DFT results

Within HSE06 on r2SCAN geometries, an O atom (bonded to 1 Ga and 2 Zn at 1.81 to 1.95 Å) in InGaZnO4 (amorphous, low density, 5.53 g/cm³) (defect-free quenched configuration #6) (remark: such values missed their lab check; a learned potential made the glass) is found to have a ¹⁷O quadrupolar coupling constant C_Q of 4.45 MHz.

Within HSE06 on r2SCAN geometries, an O atom (bonded to 1 Ga and 2 Zn; 1.63 Å from the defect) at interstitial H (charge -1; as a hydroxyl; nearest metals Ga at 2.4 Å, Zn at 2.5 Å, Zn at 2.5 Å, Zn at 2.6 Å and Zn at 3.0 Å) in amorphous Ga-Zn oxide (Ga:Zn = 1:2) (remark: such values missed their lab check; a learned potential made the glass; it may ionize in a larger cell; metals trap two of the electrons, and in HSE06 such forms are almost never as stable as charge +1) is found to have a ¹⁷O quadrupolar coupling constant C_Q of 3.78 MHz.

Within LAK on r2SCAN geometries, an O atom (bonded to 2 Ga and 1 Zn at 1.87 to 1.89 Å) in a-Ga-Zn-O (cation ratio Ga:Zn = 1:1) (defect-free quenched configuration #2) (remark: such values missed their lab check; a learned potential made the glass) is found to have a ¹⁷O quadrupolar coupling constant C_Q of 4.64 MHz.

An O atom (bonded to 2 In and 1 Ga; 3.91 Å from the defect) at interstitial H (charge -1; as H on metal; nearest metals In at 1.9 Å, In at 2.1 Å, In at 3.0 Å, Zn at 3.3 Å and Ga at 3.6 Å) in amorphous In-Ga-Zn-O (In:Ga:Zn = 4:2:3) was studied in HSE06 on r2SCAN geometries (remark: such values missed their lab check; a learned potential made the glass; usually not the lowest form at this charge), where its ¹⁷O quadrupolar coupling constant C_Q equals 4.87 MHz.

Within HSE06 on r2SCAN geometries, an O atom (bonded to 3 Ga; 3.16 Å from the defect) at an O vacancy (charge 0; the missing O was bonded to 2 Ga; nearest metals Ga at 1.3 Å, Ga at 1.6 Å, Ga at 3.0 Å, Ga at 3.5 Å and Ga at 3.7 Å) in amorphous Ga2O3 (remark: such values missed their lab check; a learned potential made the glass; includes a lasting rearrangement of the glass) is found to have a ¹⁷O quadrupolar coupling constant C_Q of 5.45 MHz.

Within DFT (r2SCAN), an O atom (bonded to 1 In and 3 Zn; 3.02 Å from the defect) at an O vacancy (charge 0; the missing O was bonded to 2 In and 2 Zn; nearest metals In at 1.8 Å, In at 2.2 Å, Zn at 2.4 Å, Zn at 3.0 Å and Zn at 3.4 Å) in amorphous In-Ga-Zn-O (In:Ga:Zn = 1:1:4) (remark: such values missed their lab check; a learned potential made the glass; it may ionize in a larger cell) is found to have a ¹⁷O quadrupolar coupling constant C_Q of 2.44 MHz and a quadrupole asymmetry parameter η of 0.34.

An O atom (bonded to 1 In and 2 Ga; 3.43 Å from the defect) at an O vacancy (charge 0; the missing O was bonded to 3 In and 1 Ga; nearest metals Ga at 1.7 Å, In at 2.0 Å, In at 2.5 Å, In at 2.7 Å and In at 3.2 Å) in a-In-Ga-O (cation ratio In:Ga = 1:1) was studied in DFT (r2SCAN) (remark: such values missed their lab check; a learned potential made the glass; it may ionize in a larger cell), where its ¹⁷O quadrupolar coupling constant C_Q equals 4.95 MHz and its quadrupole asymmetry parameter η equals 0.86.

Within LAK on r2SCAN geometries, an O atom (bonded to 3 In; 2.97 Å from the defect) at an O vacancy holding two H (charge 0; as two H on metals; the missing O was bonded to 3 In and 1 Ga; nearest metals Ga at 1.8 Å, In at 2.3 Å, In at 2.7 Å, In at 2.7 Å and In at 3.4 Å) in amorphous In-Ga-Zn oxide (In:Ga:Zn = 3:1:1) (remark: such values missed their lab check; a learned potential made the glass) is found to have a ¹⁷O quadrupolar coupling constant C_Q of 4.33 MHz.